Formula & Symmetry & System & Theory & Remark & E$_{vac}$ − E$_{F}$ [eV] \\
\hline
V$_{2}$TiC$_{2}$(11$\bar{2}$0) & R$\bar{3}$m, no. 166 & 10.3 Å film & r²SCAN+D3(BJ) & - & 3.5 \\
Ga$_{3}$Ba(10$\bar{1}$1) & P6$_{3}$/mmc, no. 194 & 10.9 Å film & HSE06 & - & 3.5 \\
Rh$_{2}$SrAs$_{2}$(100) & P2$_{1}$/c, no. 14 & 8.4 Å film & OFR2 & - & 3.9 \\
GaPdRuHf(100) & I$\bar{4}$m2, no. 119 & 4.2 Å film & PBEsol & - & 4.1 \\
Zn$_{2}$AuNi$_{3}$(110) & P4/mmm, no. 123 & 7.9 Å film & vdW-DF-cx & doubtful & 4.8 \\
Zr4TiZn & P4/mmm & (110) surface, 4.4 Å film & r²SCAN & - & 3.9 \\
ordered Zr$_{0.5}$Ti$_{0.5}$Pd & - & (110) slab, about 13 Å thick (on the ordered crystal's own axes) & r²SCAN & - & 3.9 \\
BaLaPd2P2 & P-3m1 & (11-20) surface, 6.3 Å film & PBEsol & - & 3.5 \\
AlGa$_{2}$PtLa(100) & Imm2, no. 44 & 12.8 Å film & PBEsol & - & 4.1 \\
CuV$_{5}$(010) & Cmmm, no. 65 & 6.0 Å film & PBEsol & - & 4.9 \\
Pt2AgB & P21/m & (100) surface, 11.2 Å film & HSE06 & - & 5.0 \\
GaNiPdBa(11$\bar{2}$0) & R3m, no. 160 & 6.4 Å film & vdW-DF-cx & - & 3.2 \\
Ba2LaAg6 & - & (10-10) film, about 7 Å thick ({11-20} on the underlying hexagonal axes) & PBEsol & - & 2.9 \\
CoRuCaSi$_{2}$(100) & I$\bar{4}$m2, no. 119 & 6.0 Å film & MS-B86bl & - & 4.1 \\
PdCs$_{2}$Te$_{2}$(100) & Immm, no. 71 & 6.1 Å film & r²SCAN & doubtful & 2.7 \\
SnIrBaGe(100) & P4/nmm, no. 129 & 8.4 Å film & PBEsol & - & 3.0 \\
CuSrGe(110) & I4$_{1}$md, no. 109 & 4.6 Å film & vdW-DF3-opt1 & - & 2.8 \\
AlZn$_{2}$Y$_{3}$Mg$_{3}$ & - & (10$\bar{1}$0) slab, about 13 Å thick (on the ordered crystal's own axes), with Dy for the outermost Y & PBEsol & doubtful: the cells may differ in a second way, such as a distortion that only some of them made, so their differences needn't come from the stated change & 3.0 \\
Mo$_{3}$VTa$_{2}$(101) & P4/mmm, no. 123 & 11.9 Å film & HSEsol & - & 3.8 \\
AuCu3-type GaPu$_{3}$(311) & - & 6.7 Å film & LDA & not the ground state & 3.4 \\
SnO & - & N substituting for O in a sheet, 25% N & r²SCAN & - & 5.1 \\
Ni$_{6}$Pt$_{5}$V(001) & Immm, no. 71 & 5.6 Å film & MGGAC & doubtful & 5.0 \\
MoTaZr$_{2}$C$_{4}$(11$\bar{2}$0) & R3m, no. 160 & 4.8 Å film & PBEsol & - & 3.8 \\
AuPtTi(110) & I4mm, no. 107 & 4.7 Å film & LDA & - & 4.7 \\